- monoclinic gallium oxide, vacancy–Ti complex (V(O)–Ti(Ga)), 6 O around the Ga site (mean 2.00 Å) and 3 Ga around the O site (mean 1.87 Å), M = 0 μ_B for charge +1, 1 μ_B for charge 0: r2SCAN + one-dimensional multiphonon theory with HSE06 coupling (remark: the pair isn't bound at some charges; the host also self-traps holes; other routes probably dominate; such values missed their lab check badly, and real capture can be far faster) direct MPE hole capture cross section at 300 K (initial charge 0) 1.2e-23 cm²
- alpha-Al2O3 (R-3c), Mg on Al's site next to interstitial H, net spin 1 μB at charge -1 and 0 μB at charge -2, in a metastable form at charge -1: r2SCAN + one-dimensional multiphonon theory with HSE06 coupling (remark: one charge is never the lowest (negative U); the pair isn't bound at some charges; such values missed their lab check badly, and real capture can be far faster) direct multiphonon electron capture cross-section at 300 K, charge state -1 7.3e-16 cm²
- wurtzite gallium nitride (P63mc, No. 186), Mn–Ca complex (Mn(Ga)–Ca(Ga)), net magnetization 4 μB (q = -1), 5 μB (q = -2): r2SCAN + one-dimensional multiphonon theory with HSE06 coupling (remark: the pair isn't bound at some charges; other routes probably dominate; such values missed their lab check badly, and real capture can be far faster) direct multiphonon electron capture cross-section at 300 K, charge state -1 1.3e-20 cm²
- monoclinic zirconia (P21/c, No. 14), Sn atom occupying a Zr lattice site (Sn(Zr)), net magnetization 0 μB (q = 0), 1 μB (q = -1): r2SCAN + one-dimensional multiphonon theory with HSE06 coupling (remark: one charge is never the lowest (negative U); from an extrapolated curve; such values missed their lab check badly, and real capture can be far faster) direct multiphonon electron capture cross-section at 300 K, charge state 0 4.3e-15 cm²
- CuAu-type In0.5Ga0.5As, Ag atom occupying a Ga lattice site (Ag(Ga)), net magnetization 1 μB (q = -1), 0 μB (q = -2): DD-r2SCAN + one-dimensional multiphonon theory with HSE06 coupling (remark: from an extrapolated curve; other routes probably dominate; depends on where the coupling is taken; such values missed their lab check badly, and real capture can be far faster) direct MPE hole capture cross section at 300 K (initial charge -2) 2.5e-22 cm²
- wurtzite aluminum nitride, Os atom occupying an Al lattice site (Os(Al)), net magnetization 1 μB (q = +2), 0 μB (q = +1): r2SCAN + one-dimensional multiphonon theory with HSE06 coupling (remark: the carrier changes its orbital on the way; from an extrapolated curve; such values missed their lab check badly, and real capture can be far faster) direct MPE hole capture cross section at 300 K (initial charge +1) 1.4e-21 cm²
- β-Si3N4 (P63/m), C on Si's site, net spin 0 μB at charge 0 and 1 μB at charge -1: DD-r2SCAN + one-dimensional multiphonon theory with HSE06 coupling (remark: one charge is never the lowest (negative U); the carrier changes its orbital on the way; from an extrapolated curve; such values missed their lab check badly, and real capture can be far faster) direct multiphonon electron capture cross-section at 300 K, charge state 0 2.6e-14 cm²
- 4H-silicon carbide, P–Mg complex (P(C)–Mg(Si)), on the quasi-cubic site of C and the quasi-cubic site of Si, net spin 2 μB at charge +1 and 1 μB at charge 0: DD-r2SCAN + one-dimensional multiphonon theory with HSE06 coupling (remark: the spin is unsure; from an extrapolated curve; such values missed their lab check badly, and real capture can be far faster) direct MPE hole capture cross section at 300 K (initial charge 0) 1e-14 cm²
- cubic yttrium oxide, N atom occupying an O lattice site (N(O)), net magnetization 1 μB (q = 0), 0 μB (q = -1): r2SCAN + one-dimensional multiphonon theory with HSE06 coupling (remark: such values missed their lab check badly, and real capture can be far faster) direct multiphonon electron capture cross-section at 300 K, charge state 0 2e-24 cm²
- sinoite (disilicon dinitride oxide), Cu atom occupying a Si lattice site (Cu(Si)), net magnetization 2 μB (q = -1), 1 μB (q = -2): HISS + one-dimensional multiphonon theory with HSE06 coupling (remark: other routes probably dominate; depends on where the coupling is taken; such values missed their lab check badly, and real capture can be far faster) direct MPE hole capture cross section at 300 K (initial charge -2) 2.6e-21 cm²
- rutile titanium dioxide, Au atom occupying a Ti lattice site (Au(Ti)), total spin moment of 1 μB in the -2 charge state and 0 μB in the -3 charge state, with a metastable structure in the -2 charge state: HISS + one-dimensional multiphonon theory with HSE06 coupling (remark: depends on the cell's size; a lower state was found; such values missed their lab check badly, and real capture can be far faster) direct multiphonon electron capture cross-section at 300 K, charge state -2 1.2e-15 cm²
- zircon-type ZrSiO4, vacancy on the Zr sublattice (V(Zr)), net magnetization 1 μB (q = -1), 0 μB (q = -2): DD-r2SCAN + one-dimensional multiphonon theory with HSE06 coupling (remark: one charge is never the lowest (negative U); the carrier changes its orbital on the way; from an extrapolated curve; near or past the s-wave limit, so it only shows fast capture; such values missed their lab check badly, and real capture can be far faster) direct MPE hole capture cross section at 300 K (initial charge -2) 2.9e-13 cm²
- bixbyite indium oxide (Ia-3, No. 206), vacancy–Sn complex (V(In)–Sn(In)), first In site 6-coordinate by O, mean 2.18 Å, second In site 6-coordinate by O, mean 2.19 Å, spin-only moments 2 μB (charge +2) and 1 μB (charge +1): DD-r2SCAN + one-dimensional multiphonon theory with HSE06 coupling (remark: the host also self-traps holes; from an extrapolated curve; the repulsion is overstated; such values missed their lab check badly, and real capture can be far faster) direct MPE hole capture cross section at 300 K (initial charge +1) 4e-20 cm²
- diamond cubic silicon, F–Ge complex (F(i)–Ge(Si)), total spin moment of 1 μB in the 0 charge state and 0 μB in the -1 charge state, with a metastable structure in the 0 charge state: HISS + one-dimensional multiphonon theory with HSE06 coupling (remark: one charge is never the lowest (negative U); the pair isn't bound at some charges; from an extrapolated curve; near or past the s-wave limit, so it only shows fast capture; such values missed their lab check badly, and real capture can be far faster) direct MPE hole capture cross section at 300 K (initial charge -1) 8.8e-13 cm²
- hexagonal La2O3 (P-3m1), Ge on La's site, net spin 1 μB at charge 0 and 0 μB at charge -1, in a metastable form at charge 0: HSE06 + one-dimensional multiphonon theory (remark: one charge is never the lowest (negative U); depends on where the coupling is taken; such values missed their lab check badly, and real capture can be far faster) direct multiphonon electron capture cross-section at 300 K, charge state 0 3.5e-21 cm², direct multiphonon electron capture cross-section at 150 K, charge state 0 2.2e-22 cm², direct multiphonon electron capture cross-section at 450 K, charge state 0 3.7e-20 cm², direct multiphonon rate coefficient for electron capture at T = 300 K into the defect with initial charge q = 0 4e-14 cm³/s, thermal activation energy of σ_n near 300 K, electron capture at q = 0 0.14 eV
- IGZO (P2/m, No. 10), F–F complex (F(i)–F(O)), with an ordered cation distribution, O site with local environment 2 Ga + 2 Zn, mean neighbour distance 1.99 Å, net spin moment 2 μB when the charge is +2 and 1 μB when it is +1, in a metastable geometry when it is +1: DD-r2SCAN + one-dimensional multiphonon theory with HSE06 coupling (remark: from an extrapolated curve; such values missed their lab check badly, and real capture can be far faster) direct MPE hole capture cross section at 300 K (initial charge +1) 8e-19 cm²
- 2H-tungsten diselenide (P63/mmc, No. 194), Re atom occupying a W lattice site (Re(W)), net magnetization 1 μB (q = 0), 0 μB (q = -1): HSE06 + one-dimensional multiphonon theory (remark: such values missed their lab check badly, and real capture can be far faster) direct multiphonon electron capture cross-section at 300 K, charge state 0 3.2e-15 cm², direct multiphonon electron capture cross-section at 150 K, charge state 0 2.2e-15 cm², direct multiphonon electron capture cross-section at 450 K, charge state 0 3.1e-15 cm², direct multiphonon rate coefficient for electron capture at T = 300 K into the defect with initial charge q = 0 5.6e-08 cm³/s, thermal activation energy of σ_n near 300 K, electron capture at q = 0 0.00 eV
- alpha-quartz silica, Sn–Ge complex (Sn(Si)–Ge(Si)), net magnetization 0 μB (q = 0), 1 μB (q = -1): HSE06 + one-dimensional multiphonon theory (remark: the same atoms are lower as another defect; one vibration describes it poorly; near or past the s-wave limit, so it only shows fast capture; such values missed their lab check badly, and real capture can be far faster) direct multiphonon electron capture cross-section at 300 K, charge state 0 3.3e-13 cm², direct multiphonon electron capture cross-section at 150 K, charge state 0 4e-13 cm², direct multiphonon electron capture cross-section at 450 K, charge state 0 2.9e-13 cm², direct multiphonon rate coefficient for electron capture at T = 300 K into the defect with initial charge q = 0 5.5e-06 cm³/s, thermal activation energy of σ_n near 300 K, electron capture at q = 0 -0.01 eV
- h-boron nitride, N on the B site (N(B)), net magnetization 0 μB (q = +2), 1 μB (q = +1): DD-r2SCAN + one-dimensional multiphonon theory with HSE06 coupling (remark: the repulsion is overstated; such values missed their lab check badly, and real capture can be far faster) direct MPE hole capture cross section at 300 K (initial charge +1) 1.4e-21 cm²
- 3C-gallium phosphide, Os atom occupying a Ga lattice site (Os(Ga)), net magnetization 0 μB (q = +1), 1 μB (q = 0): r2SCAN + one-dimensional multiphonon theory with HSE06 coupling (remark: other routes probably dominate; such values missed their lab check badly, and real capture can be far faster) direct MPE hole capture cross section at 300 K (initial charge 0) 4.8e-21 cm²
- wurtzite ZnO (P63mc), S on O's site next to a vacancy of O, net spin 1 μB at charge +1 and 0 μB at charge 0: r2SCAN + one-dimensional multiphonon theory with HSE06 coupling (remark: one charge is never the lowest (negative U); other routes probably dominate; such values missed their lab check badly, and real capture can be far faster) direct MPE hole capture cross section at 300 K (initial charge 0) 3.5e-17 cm²
- rock salt magnesium oxide, Au atom occupying a Mg lattice site (Au(Mg)), net magnetization 1 μB (q = 0), 0 μB (q = -1): DD-r2SCAN + one-dimensional multiphonon theory with HSE06 coupling (remark: depends on where the coupling is taken; such values missed their lab check badly, and real capture can be far faster) direct multiphonon electron capture cross-section at 300 K, charge state 0 2.7e-24 cm²
- α-germanium, In–Ga complex (In(Ge)–Ga(Ge)), net magnetization 1 μB (q = -1), 0 μB (q = -2): HSE06 + one-dimensional multiphonon theory (remark: the pair isn't bound at some charges; such values missed their lab check badly, and real capture can be far faster) direct multiphonon electron capture cross-section at 300 K, charge state -1 1.2e-17 cm², direct multiphonon electron capture cross-section at 150 K, charge state -1 2.1e-18 cm², direct multiphonon electron capture cross-section at 450 K, charge state -1 2.2e-17 cm², direct multiphonon rate coefficient for electron capture at T = 300 K into the defect with initial charge q = -1 3e-10 cm³/s, thermal activation energy of σ_n near 300 K, electron capture at q = -1 0.05 eV
- zinc-blende GaAs (F-43m), Sn on Ga's site next to a vacancy of As, net spin 0 μB at charge +2 and 1 μB at charge +1: DD-r2SCAN + one-dimensional multiphonon theory with HSE06 coupling (remark: one charge is never the lowest (negative U); the carrier changes its orbital on the way; from an extrapolated curve; such values missed their lab check badly, and real capture can be far faster) direct multiphonon electron capture cross-section at 300 K, charge state +2 1.9e-14 cm²